Calculations on an O atom (bonded to 1 In, 2 Ga and 1 Zn at 1.84 to 2.23 Å) in amorphous oxide with a metal composition of In:Ga:Zn = 1:4:1 (quenched structure 8, no defects) with HSE06 on r2SCAN geometries (remark: such values missed their lab check; a learned potential made the glass) yield a nuclear quadrupole coupling constant C_Q of ¹⁷O of -3.84 MHz. Calculations on the band of the Si-O stretch of O bonded to Si and Zr (one mode per cell) at the reacting site before the step Zr-O-H* + Hf(NMe2)4 → Zr-O-Hf(NMe2)3* + HNMe2 (earlier: ZrCl4 binds at O-H and loses Cl as HCl, then H2O replaces the grafted group's Cl with OH, releasing HCl (three times)) on alpha-cristobalite SiO2 (101) surface carrying 4.9 × 10¹⁴ single silanols/cm² (computational cell 1.6 nm² in area) with DFT-PBEsol (remark: not checked against measurements; rough, from few k-points) yield an IR intensity per cell summed over both in-plane directions of 140 km/mol.